Calculated properties

r2SCAN gives Ti<sub>5</sub>CN<sub>4</sub> (space group I4/m, #87) (-0.8% biaxial strain in the (001) plane) a volume of 9.5 Å³ per atom.
PBE+D3(BJ) predicts that CuGaF<sub>4</sub> (space group Cmmm, #65) has a volume of 12.7 Å³ per atom.